Crystal, Space group, Case, Method, Result
half-Heusler YbPtSb, -, -, HSE12, density of electronic states g(E) within roughly 0.4 eV on either side of the Fermi level 0.707 states/eV per atom
CaRuPd2Ga4, R-3m, "substitutional hafnium impurity at the calcium site, substitution level 1/4", HSE06, density of electronic states g(E) within roughly 0.4 eV on either side of the Fermi level 0.287 states/eV per atom
HfPt7, I4/mmm, -, PET-OMat-S (machine-learned potential), c44 89.27 GPa; Poisson's ratio (Voigt–Reuss–Hill average) 0.365; polycrystalline longitudinal sound velocity 3.994 km s⁻¹; polycrystalline transverse sound velocity 1.842 km s⁻¹; Debye temperature from elastic constants 245.1 K
Ag3AuAl4O8, Imm2, -, r²SCAN, calculated Eg 1.2 eV